{"formula": "amorphous mixed oxide of indium, gallium and zinc in the atomic proportions 1:3:2", "case": "12 In atoms, quenched, defect-free, sample ID 6", "xc": "r2SCAN meta-GGA", "remark": "not checked against measurements; a learned potential made the glass", "average initial-state chemical shift in In 1s binding energy for the 6 sites that are 5-fold coordinated by oxygen, referenced to the mean over all indium sites [eV]": 0.13, "average initial-state chemical shift in In 1s binding energy for the 6 sites that are 6-fold coordinated by oxygen, referenced to the mean over all indium sites [eV]": -0.13}
{"formula": "splitting of surface-bound Al(N(CH3)3) into Al and N(CH3)3 adsorbates on a Ni2Al3(10-11) slab terminated by a layer of aluminum", "xc": "harmonic transition-state theory on optB88-vdW//rev-vdW-DF2", "remark": "the same calculation in rev-vdW-DF2 missed its lab check on barriers", "base-10 logarithm of the forward reaction rate constant in s⁻¹ at 200 °C": 7.1, "base-10 logarithm of the forward reaction rate constant in s⁻¹ at 300 °C": 8.3, "base-10 logarithm of the forward reaction rate constant in s⁻¹ at 400 °C": 9.1, "lg(k_rev/s⁻¹) at 300 °C, site-normalised, unit coverages": 7.9}
{"formula": "β-Si3N4(0001) termination carrying 6.0 NH2 + 6.0 NH per nm²", "case": "C atom (in C5H5Ni; bonded to H, 2 C and Ni; one of 2 alike) of the adsorbed product of the step N-H* + NiCp2 → N-Ni(C5H5)* + CpH, surface coverage 0.67 nm⁻²", "xc": "r2SCAN+rVV10", "remark": "the product may have lower forms", "interatomic distance between bonded C and H atoms [Å]": 1.08, "shortest C–C bond length [Å]": 1.44, "longest C–C bond length [Å]": 1.45, "interatomic distance between bonded C and Ni atoms [Å]": 2.09, "height h above the top non-H atom of the adsorbate-free slab [Å]": 1.9}
{"formula": "CH2CH2I on CO-precovered Mo(110) (10.7 CO/nm²)", "case": "simulation cell of 1.12 nm² in the surface plane", "xc": "rev-vdW-DF2", "closest C(ads)–Mo(surf) contact [Å]": 2.28, "closest I(ads)–Mo(surf) contact [Å]": 2.78, "longest carbon-hydrogen bond length in the adsorbate [Å]": 1.11, "d_C–C of the adsorbed species [Å]": 1.50, "carbon–iodine bond length in the adsorbate [Å]": 2.23}
{"formula": "the aqueous cleavage of the Ti-N bond of Ti(OH)3-NHTi(OH)3 (a cluster model of the oxidised surface of a nitride of Ti) by oxalic acid", "case": "3 further explicit waters, etchant at 1 mol/L, a path on which the metal first binds the new group", "xc": "ωB97M-V/SMD//B3LYP-D4", "remark": "this method missed its lab check; includes the metal's uptake of water; the metal may hold too few waters; forms with a further bridge, which can be much lower, were left out", "reactant complex (RC) electronic energy relative to infinitely separated reactants [kJ mol⁻¹]": -147.2, "electronic energy ΔE of the first TS (formation of the titanium-oxygen bond) with the isolated reactants as zero [kJ mol⁻¹]": -127.6, "electronic energy of the first intermediate (bond intact, new non-water ligand on the metal) relative to the separated reactants [kJ mol⁻¹]": -154.8, "electronic energy of the second transition state (formation of the Ti–O bond) with respect to the isolated reactants [kJ mol⁻¹]": -120.2, "TS3 electronic energy (Ti-N bond breaks, vs. free reactants) [kJ mol⁻¹]": -137.4}
{"formula": "beta-Ga2O3", "case": "Hf substituting for Ga complexed with Mg substituting for Ga, charge state 0, at the Ga site coordinated by 6 O at 1.94–2.07 Å", "xc": "r2SCAN meta-GGA", "remark": "such values missed their lab check", "initial-state O 1s BE shift vs. pristine bulk (one atom, 3.3 Å from defect center) [eV]": -0.75, "oxygen 1s initial-state core-level shift (CLS) in binding energy with respect to the pristine crystal, for the one atom with the lower value among 2 inequivalent types 3.4 Å from the center of the defect [eV]": -0.48, "initial-state ΔEB(O 1s) w.r.t. perfect crystal (one atom at r = 3.4 Å from defect center, higher-valued of 2 site types at this r) [eV]": 0.27, "initial-state O 1s BE shift vs. pristine bulk (one atom, 3.5 Å from defect center) [eV]": 0.08}
{"formula": "the reaction CH3C(CH2)(CH3)N* → CH3C(CH2)CH3* + N* on Si-terminated Mo3Si(110) precovered with 14.8 Si per nm²", "case": "1.35 nm² cell", "xc": "rev-vdW-DF2", "remark": "the layer has a lower arrangement that the search missed; the surface itself rearranges; the layer rearranges into a lower form than its reference; the barrier may be too low, as DFT didn't follow the whole path", "stretched C-N bond length in the TS geometry (bond breaking) [Å]": 2.53, "abs(ν_imag) at the TS, rigid slab [1/cm]": 71, "net Bader charge on the adsorbate in the activated complex [e]": -2.36, "ΔZPE‡ (forward) [eV]": -0.10}
{"formula": "rhombohedral BaTiO3", "case": "Zn substituting for Ti", "xc": "r2SCAN meta-GGA", "Zn–O nearest-neighbour bond length for charge 0 [Å]": 2.00, "Zn displacement from the ideal lattice site, charge state 0 [Å]": 0.26}
{"formula": "gaseous GeMe2(NMe2)", "case": "name: (dimethylamido)dimethylgermanium", "xc": "G0W0@ωB97X-D3(BJ)//ωB97X-D3(BJ)", "remark": "not checked against measurements", "negative of the energy of occupied level 7 relative to vacuum, counted from the highest, degenerate levels grouped [eV]": 11.4, "negative of the energy of occupied level 8 relative to vacuum, counted from the highest, degenerate levels grouped [eV]": 13.0, "negative of the energy of occupied level 9 relative to vacuum, counted from the highest, degenerate levels grouped [eV]": 13.9, "negative of the energy of occupied level 10 relative to vacuum, counted from the highest, degenerate levels grouped [eV]": 14.2, "negative of the energy of occupied level 11 relative to vacuum, counted from the highest, degenerate levels grouped [eV]": 14.8, "negative of the energy of occupied level 12 relative to vacuum, counted from the highest, degenerate levels grouped [eV]": 15.1}
{"formula": "wurtzite GaN", "sg": "P63mc", "case": "Li substituting for Ga complexed with Mn substituting for Ga, charge 0, spin 1, about Cs symmetry, nucleus: Ga with 4 N at 1.87 to 2.04 Å, 3.21 Å from the atom with the most spin, mean of 2 alike", "xc": "HSE06 hybrid DFT", "nuclear quadrupole coupling constant (NQCC) of gallium-69 [MHz]": -28.9, "asymmetry of the EFG tensor": 0.88, "integrated spin magnetization in the atom's Voronoi volume [electrons]": 0.007, "l = 0 projected spin population in the atom's PAW sphere [electrons]": 0.003, "atomic p spin population ρp (PAW sphere) [electrons]": 0.006}
{"formula": "a-In-Ga-O (cation ratio In:Ga = 1:2)", "case": "O atom (bonded to 1 In and 2 Ga; 2.32 Å from the defect) at interstitial H (charge -1; as H on metal; nearest metals Ga at 1.6 Å, In at 2.1 Å, Ga at 2.8 Å, Ga at 2.8 Å and Ga at 2.8 Å)", "xc": "HSE06 on r2SCAN geometries", "remark": "such values missed their lab check; a learned potential made the glass; usually not the lowest form at this charge", "¹⁷O C_Q [MHz]": 5.03}
{"formula": "La-doped wurtzite Zn0.67Mg0.33O with La on 4.17% of cation sites and charge-compensating vacancies on 2.08% of cation sites", "case": "stress-free, Zn29Mg16La2O48 SQS supercell, one configuration", "xc": "HSE06 hybrid DFT", "remark": "not checked against measurements", "lattice constant a [Å]": 3.302, "lattice parameter c [Å]": 5.148}
{"formula": "germanium-doped diamond (Fd-3m, 1.56% of C sites substituted, 2.8×10²¹ cm⁻³)", "case": "neutral dopants in a periodic supercell, undoped r2SCAN lattice parameters, without SOC", "xc": "HSE06 on r2SCAN geometries", "remark": "not checked against measurements", "doping-induced shift of the lowest level of the split conduction band edge [eV]": -0.081, "spectral weight of the lowest level formed by splitting of the conduction band edge Ec [%]": 47, "change in energy on doping of the second-lowest level arising from the conduction band edge splitting [eV]": 0.022, "fraction of conduction-band-edge spectral weight in the second lowest of the split levels [%]": 49}
{"formula": "monoclinic ZrO2", "sg": "P21/c", "case": "Pt substituting for Zr, total spin moment of 1 μB in the -1 charge state and 0 μB in the -2 charge state, with a metastable structure in the -2 charge state", "xc": "DD-r2SCAN", "remark": "one charge is never the lowest (negative U); the host also self-traps holes; such values missed their lab check", "vertical transition energy for radiative hole capture, initial charge state -2 [eV]": 2.97, "vertical photoionisation energy for hole release from charge state -1 [eV]": 5.42}
{"formula": "In2O3 (amorphous)", "case": "In atom (with a share of the trapped electrons; neighbours O at 2.04, 2.07, 2.09 and 2.12 Å; nearest metal In at 3.14 Å; 5.09 Å from the defect) at interstitial H (charge -1; as a hydroxyl; nearest metals In at 2.5 Å, In at 2.7 Å, In at 2.9 Å, In at 2.9 Å and In at 3.1 Å)", "xc": "r2SCAN meta-GGA", "remark": "such values missed their lab check, which had only other elements; a learned potential made the glass; the structure isn't a minimum in HSE06; it may ionize in a larger cell; metals trap two of the electrons, and in HSE06 such forms are almost never as stable as charge +1; the sign means little, as η is near 1", "C_Q(¹¹⁵In) [MHz]": -138, "asymmetry ηQ of the quadrupole coupling tensor": 0.91}
{"formula": "gaseous SbMe2(tBu)⁺", "case": "doublet, cation of: (tert-butyl)dimethylantimony", "xc": "ωB97X-D3(BJ)", "minimum center–ligand bond length r(Sb–C) [Å]": 2.105, "largest Sb–C separation between centre and ligand [Å]": 2.166, "smallest C–Sb–C bond angle [degrees]": 105, "θ_max(C–Sb–C) [degrees]": 110}
{"formula": "[La(C3H3O4)(H2O)8]²⁺(aq)", "case": "tricapped trigonal prismatic, singlet, ligand bound by 1 carboxyl O, protonated at carboxyl O; ligand, in any protonation state: malonate", "xc": "B3LYP-D4/C-PCM with 12 explicit outer waters", "avg. d(La–O_carboxyl) [Å]": 2.648, "average La–OH₂ bond length [Å]": 2.671, "H-bond count with outer waters (solute as donor)": 10, "number of H-bonds accepted by the solute from the outer waters": 5}
{"formula": "the aqueous cleavage of the Si-O bond of Si-OH at a corner of the cage Si4O6, whose other corners bear H (a cluster model of SiO2) by water", "case": "3 further explicit waters, in pure water, associative path", "xc": "LC-ωPBE-D3(BJ)/SMD//B3LYP-D4", "remark": "this method missed its lab check", "relative Gibbs energy of the post-reaction complex (25 °C, separated reactants as zero) [kJ mol⁻¹]": 15.3}
{"formula": "O4 Si1 Zr1", "sg": "I41/amd", "case": "Al substituting for Si complexed with Al substituting for Si, charge -1, spin 1/2, about Cs symmetry, nucleus: Al with 4 O at 1.70 to 1.81 Å, part of the defect, 1.81 Å from the atom with the most spin", "xc": "r2SCAN on HSE06 geometries", "remark": "this charge is never the stable one; the isotropic part lacks core polarization", "isotropic ²⁷Al HFCC [MHz]": -21.6, "²⁷Al anisotropic hyperfine constant b (A∥ = a + 2b) [MHz]": 1.03}
{"formula": "Dy2 O3", "sg": "Ia-3", "case": "Br substituting for O", "xc": "r2SCAN meta-GGA", "unpaired electron number in the q = +1 state": 0.0, "unpaired electron number in the q = 0 state": 1}
{"formula": "amorphous mixed oxide of indium, gallium and zinc in the atomic proportions 3:2:1", "case": "O atom (neighbours Ga at 1.86 Å (which has 4 O), Ga at 1.98 Å (5 O), In at 2.18 Å (6 O), In at 2.26 Å (5 O); 3.97 Å from the defect) at an O vacancy (charge 0; the missing O was bonded to 2 In and 1 Ga; nearest metals In at 1.7 Å, In at 1.9 Å, Ga at 2.6 Å, Ga at 3.1 Å and Ga at 3.4 Å)", "xc": "HSE06 on r2SCAN geometries", "remark": "such values missed their lab check; a learned potential made the glass", "¹⁷O C_Q [MHz]": -2.10, "asymmetry ηQ of the quadrupole coupling tensor": 0.59}
{"formula": "ZB GaAs", "case": "C interstitial, total magnetic moment 2 μB for q = 0 and 1 μB for q = -1", "xc": "HISS", "remark": "the spin is unsure; such values missed their lab check", "vertical excitation energy from the defect level to the CBM, initial charge state -1 [eV]": 0.88, "vertical transition energy for radiative hole capture, initial charge state -1 [eV]": 0.84}
{"formula": "w-AlN", "case": "Be substituting for Al complexed with Ti substituting for Al, lowest-energy configuration for each charge state", "xc": "DD-r2SCAN", "remark": "not checked against measurements", "(0/1−) thermodynamic transition level above the valence band edge [eV]": 4.47, "pressure dependence of the (0/-1) level above EV, d(ET − EV)/dP [meV/GPa]": 16, "pressure coefficient of the (0/-1) transition level relative to the conduction band, as depth below the CBM [meV/GPa]": 28}
{"formula": "oxygen vacancy (V_O) in the vicinity of the β-Ga2O3(-201)/amorphous SiO2 interface", "case": "5.1 Å into the amorphous SiO2 from interface 1, total charge +1, reaction: Si-H-Si → Si-Si + H on a nearby anion", "xc": "HISS", "remark": "one path at one site in one model; the products have a lower arrangement; not checked against measurements", "reverse energy barrier [eV]": 1.91, "reaction energy (negative = exothermic) [eV]": 0.76}